- CH2C(C)CH2O* → CH2C(C)CHO* + H* on Ru(10-15): rev-vdW-DF2 (remark: not checked against measurements) reaction energy with each species adsorbed separately -0.29 eV
- the reaction cyclo[CCHCHCHCH]* → cyclo[CCCHCHCH]* + H* on Mo(110): rev-vdW-DF2 (remark: not checked against measurements) reaction energy with each species adsorbed separately -0.54 eV